Crystal	System	Method	Remark	Longitudinal acoustic velocity along c (open circuit) [km/s]
Zn/Si co-substituted wurtzite GaN with cation-site fractions of 25% Zn and 25% Si	stress-free, Ga24Zn12Si12N48 SQS supercell, one configuration	DFT-LDA	not checked against measurements	8.56
In-doped wurtzite GaN with In on 8.33% of cation sites	(0001)-oriented film at +3% biaxial strain, single Ga44In4N48 special quasirandom structure	DFT (PBEsol)	not checked against measurements	7.31
wurtzite AlN with Y on 33.3% of the cation sites	(0001) film at +3% biaxial strain, one quasi-random Al32Y16N48 cell	DFT-LDA	not checked against measurements	7.74
Ca/Ti co-substituted wurtzite GaN with cation-site fractions of 16.7% Ca and 16.7% Ti	(0001)-oriented film at 0% biaxial strain, single Ga32Ca8Ti8N48 special quasirandom structure	DFT (PBEsol)	not checked against measurements	6.87
B-doped wurtzite GaN with B on 16.7% of cation sites	stress-free, Ga40B8N48 SQS supercell, one configuration	r2SCAN+rVV10	not checked against measurements	8.15
wurtzite AlN with Mg on 16.7% of the cation sites and Zr on 16.7% of the cation sites	(0001) film at -3% biaxial strain, one quasi-random Al32Mg8Zr8N48 cell	DFT (PBEsol)	not checked against measurements	9.00
Mg/Hf co-substituted wurtzite Al0.75Sc0.25N with cation-site fractions of 8.33% Mg and 8.33% Hf	stress-free, Al28Sc12Hf4Mg4N48 SQS supercell, one configuration	r2SCAN+rVV10	-	7.84
Lu-doped wurtzite AlN with Lu on 8.33% of cation sites	(0001)-oriented film at -2% biaxial strain, single Al44Lu4N48 special quasirandom structure	r2SCAN+rVV10	not checked against measurements	9.77
Ga/Gd co-substituted wurtzite AlN with cation-site fractions of 16.7% Ga and 16.7% Gd	stress-free, Al32Ga8Gd8N48 SQS supercell, one configuration	r2SCAN meta-GGA	-	8.07
Sb-doped wurtzite GaN with Sb on 33.3% of cation sites	stress-free, Ga32Sb16N48 SQS supercell, one configuration	DFT-LDA	not checked against measurements	5.06
wurtzite GaN with Be on 16.7% of the cation sites and Si on 16.7% of the cation sites	stress-free, one quasi-random Ga32Be8Si8N48 cell	DFT (PBEsol)	not checked against measurements	8.64
wurtzite GaN with compensating vacancies on 4.17% of the cation sites and compensating vacancies on 4.17% of the N sites	stress-free, Ga46N46 cell	r2SCAN meta-GGA	not checked against measurements	7.54
wurtzite AlN with Ca on 16.7% of the cation sites and Si on 16.7% of the cation sites	(0001) film at +1% biaxial strain, one quasi-random Al32Ca8Si8N48 cell	r2SCAN+rVV10	not checked against measurements	9.66
Yb-doped wurtzite AlN with Yb on 25% of cation sites	stress-free, Al36Yb12N48 SQS supercell, one configuration	DFT (PBEsol)	-	7.16
wurtzite Al0.75Sc0.25N with B on 8.33% of the cation sites	(0001) film at -3% biaxial strain, one quasi-random Al32Sc12B4N48 cell	DFT-LDA	not checked against measurements	9.65
w-AlN with 6.25% Hf and 2.08% compensating vacancies on the cation sublattice	(0001)-oriented film at -1% biaxial strain, single Al44Hf3N48 special quasirandom structure	DFT (PBEsol)	not checked against measurements	9.50
wurtzite ZnO with Ca on 25% of the cation sites	(0001) film at -3% biaxial strain, one quasi-random Zn36Ca12O48 cell	r2SCAN meta-GGA	not checked against measurements	6.44
w-Al0.75Sc0.25N with 12.5% Zr and 4.17% compensating vacancies on the cation sublattice	stress-free, Al28Sc12Zr6N48 SQS supercell, one configuration	r2SCAN+rVV10	-	8.28
wurtzite ZnO doped with Na on 4.17% of cation sites and charge-compensated by vacancies on 2.08% of the O sites	stress-free, Zn46Na2O47 SQS supercell, one configuration	DFT-LDA	not checked against measurements	6.29
Ga-doped wurtzite Al0.83Sc0.17N with Ga on 8.33% of cation sites	stress-free, Al36Sc8Ga4N48 SQS supercell, one configuration	r2SCAN meta-GGA	-	9.57
La-doped wurtzite AlN with La on 8.33% of cation sites	(0001)-oriented film at +1% biaxial strain, single Al44La4N48 special quasirandom structure	DFT-LDA	not checked against measurements	9.42
w-Zn0.67Mg0.33O with 4.17% Sn and 4.17% compensating vacancies on the cation sublattice	stress-free, Zn28Mg16Sn2O48 SQS supercell, one configuration	DFT (PBEsol)	not checked against measurements	5.51
wurtzite AlN with Zn on 16.7% of the cation sites and Ta on 8.33% of the cation sites	stress-free, one quasi-random Al36Zn8Ta4N48 cell	DFT (PBEsol)	-	8.45
Ca/Ta co-substituted wurtzite GaN with cation-site fractions of 25% Ca and 12.5% Ta	stress-free, Ga30Ca12Ta6N48 SQS supercell, one configuration	DFT (PBEsol)	not checked against measurements	5.27